Zr4CBi4 (I4/mmm); PET-OMAD-S (machine-learned potential); E_form 0.22 eV per atom
Zn2GaIn3O8 (R-3m); rSCAN (remark: doubtful: it includes the strain energy of another functional's geometry); E_form -1.83 eV per atom
HfSnSe4, 2D form; DFT (PBEsol) (remark: doubtful: it includes the strain energy of another functional's geometry); E_form -0.76 eV per atom
BeCd2MgSe4 (Pmm2); DFT (PBEsol); E_form -0.74 eV per atom
ordered PbTe0.5S0.5 (Imma); DFT (PBE); E_form -0.27 eV per atom
AlSc2N3 (Immm); DFT-LDA; E_form -2.24 eV per atom
HfNbCN (P3m1); PET-OMAD-S (machine-learned potential); E_form -1.20 eV per atom
RuPdSn8 (I-4c2); SevenNet-0 (machine-learned potential); E_form -0.20 eV per atom
Ti2Mo2SeTe7 (P3m1); DFT-LDA (remark: doubtful: it includes the strain energy of another functional's geometry); E_form -0.49 eV per atom
InGa2N2Sb (P3m1); DFT (PBEsol); E_form -0.26 eV per atom
yttrium scandate (R32); vdW-DF-cx; E_form -3.79 eV per atom
SnSiGe2 (P-4m2); optB88-vdW; E_form 0.07 eV per atom
VCo2NiSi2 (Pmn21); SevenNet-l3i5 (machine-learned potential); E_form -0.54 eV per atom
La2ScAlO6 (P4/mmm); vdW-DF (remark: doubtful: it includes the strain energy of another functional's geometry); E_form -3.53 eV per atom
SnSi2Ge3 (Cc); DFT (PBE); E_form 0.05 eV per atom
Cd2Bi2Se5 (P-3m1); rev-vdW-DF2; E_form -0.44 eV per atom
Ta2CoAl (Pmmm); PET-OMat-S (machine-learned potential); E_form -0.14 eV per atom
Co2Au3 (R-3m); MACE-MPA-0 (machine-learned potential); E_form 0.28 eV per atom
α-Si3N4 (P31c); PET-OMat-S (machine-learned potential); E_form -1.17 eV per atom; vs observed: formation enthalpy = -850.9 kJ/mol, or -1.26 eV/atom (α)
NiAgAl3 (P3m1); SevenNet-l3i5 (machine-learned potential); E_form -0.32 eV per atom
InBN2 (P-62m); DFT-LDA (remark: doubtful: it includes the strain energy of another functional's geometry); E_form -0.32 eV per atom
GdAu9Si2 (I41/amd); PBE+U; E_form -0.17 eV per atom
Au2GeS3 (Cc); DFT (PBEsol); E_form -0.07 eV per atom
HfTiSn2S8 (C2/m); DFT (PBE); E_form -0.83 eV per atom
Co10In3Ga2Si (Pm); DFT (PBE); E_form 0.03 eV per atom
AlB5N6 (Amm2); MACE-MPA-0 (machine-learned potential) (remark: doubtful: it includes the strain energy of another functional's geometry); E_form -1.06 eV per atom
Ti2NbN3 (Immm); AM05; E_form -1.84 eV per atom
TiMo2ReS8 (P3m1); r2SCAN meta-GGA (remark: doubtful: it includes the strain energy of another functional's geometry); E_form -0.90 eV per atom
Ta2NbVSi2 (P3m1); DFT (PBE); E_form 0.02 eV per atom
Re2AuGa (P4/mmm); PET-OMat-S (machine-learned potential); E_form 0.49 eV per atom
Ga4TeSeS2 (P3m1); PET-OMAD-S+D3(BJ) (machine-learned potential); E_form -0.51 eV per atom
TaSnSe4 (P2/m); PET-OMat-S (machine-learned potential) (remark: doubtful: it includes the strain energy of another functional's geometry); E_form -0.53 eV per atom